| formula | space group | method | ε′(633 nm) | imaginary permittivity ε″ at 633 nm |
|---|---|---|---|---|
| LaGaAl3 | I4mm | DFT-r2SCAN | -4.4 | 25 |
| hexagonal yttrium tin germanide Y5Sn3Ge | P63/mcm | DFT-r2SCAN | 5.9 | 20 |